first TS along the Si-N cleavage path for attack of NH3 on the silicon nitride model cluster Si(NH2)3-N(SiH3)2 (solvent: water), 3 further explicit waters, etchant at 1 mol/L, associative path; at this point: Si-O forms and H transfer by B3LYP-D4/C-PCM → internuclear distance of the scissile Si–N bond to the leaving group 1.731 Å, magnitude of the imaginary frequency ν‡ 89 cm^-1, forming Si–O bond distance 2.631 Å, angle θ between the incipient bond and the bond to the leaving group (LG) 83 °
(Ga, Nb) co-doped CaTiO3 perovskite (1 Ga and 1 Nb on Ti sites per 8 f.u.), lowest arrangement found, stress-free, space group P1, pseudocubic axes a ≤ b ≤ c, single domain at 0 K and fixed strain by DFT (LDA) (remark: the same calculation in r2SCAN+rVV10 missed its lab check; functionals disagree on how polar it is; the cell is polar, so this may be a frozen ferroelectric's response; r2SCAN+rVV10 overestimates undoped CaTiO3's permittivity) → minimum eigenvalue of the total (electronic + ionic) dielectric tensor 154, second-largest eigenvalue of the total (electronic + ionic) dielectric tensor 166, largest principal static dielectric constant 228
a-Al2O3 with OH coverage of 7.2 nm⁻², O atom (bonded to C, and to Al of the surface) of intact adsorbed hexafluoroacetylacetone (enol), coverage 0.90 per nm² by HSE06 ΔSCF on r²SCAN+rVV10 geometries (remark: its lab check passed, but had no case like this; one small patch, and a learned potential made the glass; the surface is metastable, as it has a lower form) → O 1s binding energy (referenced to the vacuum level of the adsorbate-free surface, calibrated to one measured line) 537.71 eV, O 1s core-level shift with respect to the substrate line 1.72 eV
(allyl)(cyclopentadienyl)palladium adsorbed on α-cristobalite SiO2(101) with 4.9 single silanols per nm², coverage 0.61 per nm², intact by r²SCAN+rVV10 → net Bader charge of the adsorbate 0.08 e, adsorption-induced change in vacuum level, ΔE_vac -0.47 eV
regular Zn-O bonding site near the all-amorphous interface of Al2O3 on InGaZn4O7, 0.2 Å into the amorphous Al2O3 from interface 1, total charge 0, reaction: among the atoms of Zn-O + HF, a step that breaks Zn-O, O-H, O-Al, Al-O, Al-O, Al-O, Al-O and F-H and forms Ga-O, O-Al, O-Al, O-Al, Al-O, Al-F, Al-O, Al-O, Al-O, Al-F, Al-O and O-H by RPBE (remark: one path at one site in one model; an end point may not be fully relaxed; the path dips below its start; the products have a lower arrangement; not checked against measurements) → reaction energy, ΔE -0.45 eV
perovskite SrTiO3, (111) film at -2% biaxial strain, space group P-1, pseudocubic axes a ≤ b ≤ c by PBEsol on r²SCAN+rVV10 geometries (remark: this method missed its lab check) → optical dielectric constant along the a axis 6.29, relative permittivity at optical frequencies for E ∥ b 6.30, ε^∞_cc 6.28
gaseous NbBr3⁻, quartet, anion of: niobium tribromide by PBE0-D3(BJ)//ωB97X-D3(BJ) (remark: the doublet is spin-contaminated, so the true gap may differ much) → relative electronic energy of the doublet state (quartet = 0) 0.58 eV
gaseous ZrF, name: zirconium monofluoride by r²SCAN-D4//ωB97X-D3(BJ) (remark: not checked against measurements; a ground state's spin is unsure) → IE_ad 6.65 eV, vertical electron affinity (VEA) 0.79 eV, adiabatic electron affinity 0.85 eV
amorphous TiO2 with 4.1×10¹⁴ OH/cm², reaction [C4H9S]* + MoCl5 → Cl* + [C4H9S]MoCl4 at a full inhibitor layer of butanethiol (bound by BuSH + OH* → C4H9S* + H2O; 2.7 per nm²), less one molecule per cell,, 1.46 nm² cell by r²SCAN+rVV10 (remark: not checked against measurements; in the adsorbed product the ligand only bridges to the surface; one patch of a glass that a learned potential made) → reaction energy from the separated reactants to the adsorbed products -1.45 eV
hexafluorobutadiene adsorbed on β-Si3N4(0001) with 6.0 NH2 and 6.0 NH per nm², coverage 0.67 per nm², intact by RPBE-D3//r²SCAN+rVV10 (remark: not checked against measurements) → Ead (negative values indicate attraction to the surface) -0.33 eV
bare TiN(100) surface, reaction Hf(NMe2)4 → C8H23HfN4* + H* (by C-H scission, with the H going to the surface's N; Hf(NMe2)4 = tetrakis(dimethylamido)hafnium), 1.16 nm² cell, gas at 10 Pa by transition-state theory on r²SCAN+rVV10 (remark: this method missed its lab check on sticking probabilities; crowded by its periodic images; with estimated vibrations) → log10 of the forward prefactor in s⁻¹ at 250 °C, with the adsorbed state as the initial state 12.3, log10 of the rate constant from the adsorbed state in s⁻¹ at 250 °C 1.1
bare (-111) surface of monoclinic ZrO2, surface Zr atom (bonded to 6 O, and to N of the adsorbate; 1.3 Å below the adsorbate-free surface's top heavy atom) beside intact adsorbed pyridine, coverage 0.75 per nm² by PBEsol ΔSCF on r²SCAN+rVV10 geometries (remark: its lab check passed, but had no case like this; less sure for a transition metal in a compound) → Zr 3d5/2 core-level shift with respect to the substrate line -0.03 eV
gaseous triethoxoantimony (Sb(OEt)3), C atom (bonded to 2 H, O and C; one of 3 alike), isolated molecule by HSE06 ΔSCF on r²SCAN+rVV10 geometries (remark: its lab check passed, but lacked some of these elements) → EB(C 1s) (E_vac = 0, calibrated to one experimental line) 291.81 eV, shift in C 1s core ionisation energy relative to carbon attached to 4 H in CH4 gas 0.97 eV
elementary step SiHOC(CF3)(CHC(CF3)(O))* → SiH* + hfac* over Ir(111), hfac: hexafluoroacetylacetonate by rev-vdW-DF2 (remark: this method missed its lab check) → transition-state energy relative to the adsorbed reactant 0.63 eV
amorphous InGaZnO4 generated with a cooling rate of 270 K/ps, O atom (bonded to 3 In and 1 Ga; 3.27 Å from the defect) at interstitial H (charge +1; as a hydroxyl; nearest metals Zn at 2.6 Å, Ga at 2.7 Å, In at 2.7 Å, Zn at 2.7 Å and Zn at 2.8 Å) by HSE06 on r²SCAN geometries (remark: such values missed their lab check; a learned potential made the glass) → nuclear quadrupole coupling constant C_Q of ¹⁷O 2.40 MHz
the gas-phase dissociation ZrF2Cl2⁻ → ZrFCl2⁻ + F by ωB97M-V//ωB97X-D3(BJ) (remark: not checked against measurements; a ground state's spin is unsure) → 0 K dissociation energy 6.44 eV
bimolecular surface reaction of Al(CH3)3Cl and RuCl(CO)3 adsorbates to Ru(CH3)Cl(CO)3 and Al(CH3)2Cl adsorbates on the (0001) face of ruthenium by harmonic transition-state theory on optB88-vdW//rev-vdW-DF2 (remark: the same calculation in rev-vdW-DF2 missed its lab check on barriers; a bond is so stretched that an adsorbate may be little more than its pieces; close to its periodic image, so may depend on the cell's size; the barrier may be far too high, as the path may not begin at the reactant's lowest pose; the path may not begin at the reactant's pose; only an estimate, as no saddle converged) → lg(kf/s⁻¹) at 200 °C, site-normalised, unit coverages -9.0, lg(kf/s⁻¹) at 300 °C, site-normalised, unit coverages -4.9, lg(kf/s⁻¹) at 400 °C, site-normalised, unit coverages -2.0
reaction 2 Rh(acac)(CO)2(g) + 11 AlH3(N(CH3)3)(g) → Rh2Al9(s) + 2 AlH2(acac)(g) + 11 N(CH3)3(g) + 4 CO(g) + 29/2 H2(g), acac: acetylacetonate by CCSD(T) with measured sublimation enthalpies and rev-vdW-DF2's formation energy of the solid → enthalpy of reaction at 298 K -5.96 eV
hydroxylated monoclinic HfO2(-111), with 2.3 terminal OH and 2.3 bridging OH per nm², surface Hf atom (bonded to 6 O; 1.5 Å below the adsorbate-free surface's top heavy atom) beside the adsorbed product of the step O-H* + (O)2Hf(C5H5)(NMe2)* → (O)3Hf(C5H5)* + HNMe2 (earlier: HfCp(NMe2)3 binds at O-H and loses NMe2 as HNMe2, then the grafted group loses NMe2 as HNMe2 to another O-H), coverage 0.76 per nm² by r²SCAN ΔSCF on r²SCAN+rVV10 geometries (remark: its lab check passed, but had no case like this; the product may have lower forms; less sure for a transition metal in a compound) → Hf 4f7/2 core-level shift with respect to the substrate line 0.40 eV, Hf 4f7/2 initial-state shift vs. the substrate line 0.24 eV, final-state relaxation term in BE(Hf 4f7/2) − BE(substrate Hf 4f7/2) 0.16 eV
cubic Sc2O3 in Ia-3, interstitial Li by DD-RSH-CAM (remark: a lower state may be missing; the carriers may be the host's own; a further charge may be stable; this method missed its lab check) → maximum stable charge state 1 e, minimum stable charge q_min 0.00 e
reaction [TaO(OH)3(H2O)2] + C5H8O2 ⇌ [Ta(C5H7O2)(OH)4] + 2 H2O in aqueous solution, ligand, in any protonation state: acetylacetonate by ωB97M-V/SMD//B3LYP-D4 with no outer waters (remark: not checked against measurements, and ωB97M-V/SMD's mean absolute error on binding constants is 8.1 log units) → log Keq at 25 °C 7.8, standard molar Gibbs energy of reaction at 25 °C -44.3 kJ mol⁻¹
gas-phase dissociative ionization e⁻ + AlCpMe2 → AlMe2 + Cp⁺ + 2 e⁻ by ωB97M-V//ωB97X-D3(BJ) (remark: not checked against measurements) → thermochemical threshold at 0 K 11.83 eV
the gas-phase reaction Si2H6 → SiH3SiH + H2 by ωB97M(2)//PBE0-D3(BJ) (remark: not checked against measurements) → molar reaction enthalpy at 298 K 236.8 kJ mol⁻¹
bare W(110), reaction Mo(CO)6 → Mo(CO)5* + CO* at a full inhibitor layer of bis(dimethylamino)dimethylsilane (bound by SiMe2(NMe2)2 → SiC4H12N* + C2H6N*; 1.3 per nm²), less one molecule per cell,, 1.48 nm² cell, gas at 10 Pa by transition-state theory on r²SCAN+rVV10 (remark: not checked against measurements; an unconfirmed saddle; with estimated vibrations) → log10 of the net turnover frequency in s⁻¹ at 150 °C, neglecting competing reactions 4.2, log10 of the net turnover frequency in s⁻¹ at 250 °C, neglecting competing reactions 4.1, log10 of the net turnover frequency in s⁻¹ at 350 °C, neglecting competing reactions 4.1
amorphous ternary oxide containing gallium and zinc in a mole ratio of 1 to 5, O atom (neighbours Ga at 1.85 Å (which has 4 O), Zn at 1.90 Å (3 O), Zn at 1.98 Å (4 O); 3.45 Å from the defect) at an O vacancy holding one H (charge 0; as H on metal; the missing O was bonded to 4 Zn; nearest metals Zn at 1.9 Å, Zn at 1.9 Å, Zn at 1.9 Å, Zn at 2.7 Å and Zn at 2.9 Å) by DFT-r2SCAN (remark: not checked against measurements; a learned potential made the glass; it may ionize in a larger cell; this form is never the stable one in HSE06) → isotropic component of the ¹⁷O hyperfine tensor -60.9 MHz, ¹⁷O hyperfine tensor eigenvalue closest to zero -48.1 MHz, intermediate-magnitude principal value of the ¹⁷O hyperfine tensor -48.4 MHz, largest-magnitude principal value of the ¹⁷O hyperfine tensor -86.1 MHz
oxygen vacancy (V_O) in amorphous indium gallium zinc oxide with In:Ga:Zn = 3:1:1, mean over 3 sites with 4 In around the O site, Fermi level at the conduction band minimum, against ½O2 by DFT-HSE06 (remark: a learned potential made the glass; not checked against measurements; some of its traps are shallow in r2SCAN, and may ionise in a larger cell) → defect formation energy E^f[X^q] for q = 0 3.22 eV
(2×1) phase of H on Si(100) with all dimers doubly occupied (one H per dimer atom), ordered monolayer of the alkene C8H3F5 (Si-H* + R-CH=CH2 → Si-CH2CH2R*, R = pentafluorophenyl), 3.38 molecules per nm², 2 per cell by BEEF-vdW on rev-vdW-DF2 geometries (remark: this kind of calculation missed its lab check; such changes were mostly too negative) → Φ_coated − Φ_uncoated (step in E_vac at zero band bending) 0.89 eV
dissociation of adsorbed CH3C(CH2)CH3 into adsorbed CH3C(CH2)CH2 and H on Mo(321) by optB88-vdW//rev-vdW-DF2 (remark: the same calculation in rev-vdW-DF2 missed its lab check) → transition-state energy relative to the adsorbed reactant 0.33 eV, saddle-point energy with respect to the gaseous reactant -1.34 eV
Ni(110) slab, initially bare, with H surface coverage of 2.9 atoms per square nanometre, 0.68 nm² cell by r²SCAN+rVV10 (remark: from a provisional projection; its electronic state is in doubt) → back-bond strength as mean ICOHP before modification, Ni–Ni bonds that stay intact at surface Ni bonding to 1 added H -1.10 eV, mean ICOHP per intact Ni–Ni back bond in the modified surface, surface Ni carrying 1 added H -1.01 eV
single Ta adatom on a free-standing pristine 1H-WSe2 monolayer by RPBE on r²SCAN+rVV10 geometries (remark: not checked against measurements; a trap on the path costs more to leave; the highest hop lies on one face, not in the crossing; assumes that the spin changes freely) → trans-sheet penetration energy barrier measured from the as-landed position 0.36 eV
gas-phase reaction Nb(NtBu)(NH2)3 → Nb(NtBu)(NH2)2 + NH2 by a collision-limit estimate on ωB97M(2)//PBE0-D3(BJ) (remark: not checked against measurements) → log10 of an upper bound on the high-pressure rate constant in s⁻¹ at 200 °C -24.8, log10 of an upper bound on the high-pressure rate constant in s⁻¹ at 300 °C -17.2, log10 of an upper bound on the high-pressure rate constant in s⁻¹ at 400 °C -12.0
amorphous ternary oxide containing indium and zinc in a mole ratio of 1 to 2, Zn atom (bonded to 4 O; 3.00 Å from the defect) at an O vacancy holding two H (charge 0; as two H on metals; the missing O was bonded to 4 In; nearest metals In at 2.3 Å, In at 2.6 Å, In at 2.6 Å, In at 2.8 Å and Zn at 3.0 Å) by LAK on r²SCAN geometries (remark: such values missed their lab check; a learned potential made the glass) → zinc-67 quadrupolar coupling C_Q 17.5 MHz